{"compound": "AgBiSeTe", "space_group": "#160", "method": "MACE-MPA-0 (machine-learned potential)", "lowest optical phonon at the zone centre (negative if imaginary) [cm⁻¹]": 21.98}